Within r²SCAN, ThMo6Se2S6 in R-3 is found to have a magnetization M of 0.0 Bohr magnetons per atom.

Within r²SCAN, plutonium diboride in P6/mmm, #191 is found to have a mass per unit volume of 12.48 g cm⁻³, an energy above the convex hull of competing phases of 26 meV atom⁻¹, a crystal binding energy relative to isolated atoms of 5.69 eV atom⁻¹ and a density of states at the Fermi level of 0.77 per eV per atom. Measurements on it find a density of 12.67 g/cm³ (hexagonal, theoretical density from lattice).

AlN3OSi2 in P21/m, #11 was studied in r²SCAN, where its electronic contribution to the dielectric constant from r2SCAN equals 3.63.

Within r2SCAN, for the best-conducting or the mean polarisation, Br2NiTeV in P-3m1, #164 (wavelength: 555, thickness: 200) (remark: above a zero of ε1 at 0.65 eV that is too damped to count) is found to have an E_pl of the lowest plasmon mode (best-conducting or average polarization) of 17.40 eV.

tetragonal lead tellurite was studied in G0W0 with spin-orbit coupling, where its computed bandgap equals 4.2 eV.

Within r²SCAN, Dy2LiNbO6 in R3, #146 is found to have a shear elastic modulus of 50 GPa and a Young modulus of 118 GPa.

Hf3NiO in Cmcm, #63 (temperature: 300) was studied in PET-OMAD, anharmonic (SCPH), on a structure that the potential relaxed and DFT didn't, where its lowest static mode wavenumber in the superlattice at 300 K from SCPH using a machine-learned force field equals 39 cm^-1, its static frequency of the softest cell-doubling mode at 300 K (SCPH, machine-learned potential) equals 39 cm^-1, its lattice anharmonicity σ for thermal plus zero-point displacements at 300 K by SCPH with a machine-learning force field equals 0.25, its vibrational contribution to the free energy at 300 K by SCPH with a machine-learned force field (MLFF) equals -18.9 meV atom⁻¹, its dynamical stabilization temperature (SCPH, machine-learned potential) equals 0.0 K and its lattice anharmonicity σ at 300 K (SCPH with a machine-learned force field, zero-point effects omitted) equals 0.24.

The (311) surface of WN2 in Fd-3m was studied in r²SCAN (remark: may be polar), where its surface energy σ equals 1.4 J/m2.

BaBiKNbO6 (100) in F-43m, #216 was studied in r²SCAN, where its surface energy σ equals 0.7 J/m2.

O12PbW4 (110) in Im-3m, #229 was studied in r²SCAN, where its surface energy σ equals 0.6 J/m2.

Within AMSET without the carriers' screening of phonons (r2SCAN's bands fitted to HSE06's, with spin-orbit coupling), GeTe4Zn2 in I-4, #82 (temperature: 600, bands: hse06, carriers: electrons, doping: 19) is found to have a μ_n at 600 K from AMSET of 84 cm2/V·s, an AMSET electron mobility along the second-best axis at 600 K of 71 cm2/V·s, a fraction of electron scattering due to polar phonons in the pure crystal at 600 K of 96 %, a polar optical phonon scattering rate of electrons in the pure crystal at 600 K of 48.7 per ps, an AMSET-calculated mobility at 600 K for an electron concentration of 10¹⁹ cm⁻³ of 66 cm2/V·s and an n-type electrical conductivity from AMSET at a carrier density of 10¹⁹ cm⁻³ and T = 600 K of 105 S/cm.

SbP in Cmc21 was studied in HSE06, on the structure from r2SCAN+D4, where its optical dielectric constant ε_∞ calculated with HSE06 equals 15.90.

ordered Ga0.5Al0.5Sb (11-26) in R3m, #160 was studied in r2SCAN+rVV10, where its surface energy σ equals 0.8 J/m2.

HfN4TaTi2 in I4/mmm, #139 was studied in r²SCAN, where its mean atomic volume equals 10 Å^3/atom.

AgScTe2 in R3m, #160 (temperature: 300) was studied in r²SCAN, where its lattice thermal conductivity along the most conductive direction at 300 K (BTE, r2SCAN) equals 1.59 W/m·K, its mean κ_lat at 300 K with no phonon–isotope scattering (r2SCAN phonon BTE) equals 1.40 W/m·K, its four-phonon contribution to the total scattering rate of heat-carrying phonons at 300 K (BTE, r2SCAN) equals 18.5 %, its cutoff MFP giving half of the total lattice thermal conductivity at 300 K by the BTE with the r2SCAN meta-GGA equals 49.5 nm, its κ_lat along the a axis at 300 K from the phonon Boltzmann equation in r2SCAN equals 1.59 W/m·K and its b-axis lattice thermal conductivity at 300 K from the Boltzmann transport equation with r2SCAN equals 1.59 W/m·K.

HfZrO4 in Cmmm (temperature: 300, grain: 20) was studied in r²SCAN, where its lattice thermal conductivity along the most conductive direction at 300 K (BTE, r2SCAN) equals 27.73 W/m·K, its mean κ_lat at 300 K with no phonon–isotope scattering (r2SCAN phonon BTE) equals 20.12 W/m·K, its four-phonon contribution to the total scattering rate of heat-carrying phonons at 300 K (BTE, r2SCAN) equals 5.5 %, its cutoff MFP giving half of the total lattice thermal conductivity at 300 K by the BTE with the r2SCAN meta-GGA equals 35.2 nm, its κ_lat along the a axis at 300 K from the phonon Boltzmann equation in r2SCAN equals 15.16 W/m·K and its b-axis lattice thermal conductivity at 300 K from the Boltzmann transport equation with r2SCAN equals 16.89 W/m·K.

Within r²SCAN, Cu3KO6Sn2 in C2/m, #12 is found to have a magnetization M of 0.0 Bohr magnetons per atom.

Within linear response in LDA, CoZr2 in I4/mcm, #140 is found to have a max. Stoner factor of 0.69.

Within Boltzmann equation in r2SCAN, ordered Sn0.5Si3.5N5 in P21/m, #11 (temperature: 300) is found to have a lattice thermal conductivity (κ_xx + κ_yy + κ_zz)/3 at 300 K (r2SCAN, BTE) of 36.97 W/m·K, a r2SCAN average phonon linewidth-to-frequency ratio at 300 K of 0.4 % and a Wigner coherence term as a fraction of the total lattice thermal conductivity at 300 K (r2SCAN, Boltzmann transport) of 0.92 %.

Within linear response in r2SCAN, C2Mo3 in C2/m, #12 is found to have an electron-phonon mass enhancement parameter λ of 1.35.

MgMoN4W (001) in P2/m, #10 was studied in r²SCAN, where its surface energy σ equals 2.2 J/m2.

Within HSE, Al6O15Sb4 in P3, #143 is found to have a computed minimum vertical gap between the valence and conduction bands of 5.00 eV.

C2TaW in P63/mmc, #194 was studied in r²SCAN, where its formation energy per atom equals -0.2 eV atom⁻¹.

Hg2Li8Sn in R-3m, #166 was studied in r²SCAN, where its mass per unit volume equals 4.93 g cm⁻³, its energy above the convex hull of competing phases equals 11 meV atom⁻¹, its crystal binding energy relative to isolated atoms equals 1.87 eV atom⁻¹ and its density of states at the Fermi level equals 0.36 per eV per atom.

Hf2In3Li3Ni4PbZr2 in Cm, #8 (temperature: 300, bands: hse06, carriers: electrons, doping: 19) was studied in r2SCAN's bands fitted to HSE06's (with spin-orbit coupling), where its E_g of the adopted band structure in HSE06 with spin-orbit interaction equals 0.59 eV.

Within r²SCAN, Au3CuO6 in P1, #1 (temperature: 300) is found to have a lattice thermal conductivity along the most conductive direction at 300 K (BTE, r2SCAN) of 36.64 W/m·K, a mean κ_lat at 300 K with no phonon–isotope scattering (r2SCAN phonon BTE) of 27.93 W/m·K, a four-phonon contribution to the total scattering rate of heat-carrying phonons at 300 K (BTE, r2SCAN) of 4.2 %, a cutoff MFP giving half of the total lattice thermal conductivity at 300 K by the BTE with the r2SCAN meta-GGA of 145.5 nm, a κ_lat along the a axis at 300 K from the phonon Boltzmann equation in r2SCAN of 14.91 W/m·K and a b-axis lattice thermal conductivity at 300 K from the Boltzmann transport equation with r2SCAN of 29.86 W/m·K.

B2TaTi in P21/m, #11 was studied in r²SCAN, where its formation energy per atom equals -0.9 eV atom⁻¹.

Within r²SCAN, CaZnGaAs2 in R-3m is found to have a mass per unit volume of 4.92 g cm⁻³, an energy above the convex hull of competing phases of 7 meV atom⁻¹ and a crystal binding energy relative to isolated atoms of 3.21 eV atom⁻¹.

strontium aluminate in C2, #5 was studied in r2SCAN+rVV10, where its lowest optical phonon frequency at Γ equals 76 cm^-1 and its highest Γ-point phonon frequency including LO–TO splitting equals 950 cm^-1.

HoSe2Tl in R-3m, #166 was studied in r2SCAN+rVV10 (remark: 4f moments left out), where its magnetization M equals 0.0 Bohr magnetons per atom.

ZrNbCN in P4/nmm (spin-orbit: if heavy) was studied in r²SCAN, where its logarithmic moment ω_log of the Eliashberg spectral function at the r2SCAN level, after any spin-orbit correction equals 23.9 meV, its λ_L (clean limit) equals 43 nm, its clean-limit coherence length (r2SCAN, with any SOC correction) equals 21 nm, its spread of the SC gap Δ(k) over the FS (r2SCAN, incl. any SOC correction) equals 31 % and its electron–phonon coupling constant times mean square phonon energy (r2SCAN, including any spin–orbit correction) equals 1523 meV².

Within HSE, Br5Sn2Tl in I4/mcm, #140 (carriers: holes) is found to have a m_h* in the lightest direction (HSE06) of 1.44 m_0, a HSE06 hole effective mass along the heaviest direction of 1.57 m_0, a hole density-of-states effective mass (HSE06) of 5.42 m_0, an assured hole DOS mass m_dh calculated with the HSE06 hybrid functional of 5.42 m_0, a HSE06 hole complexity factor of 6.7 and an assured hole Fermi surface complexity factor (HSE06) of 6.7.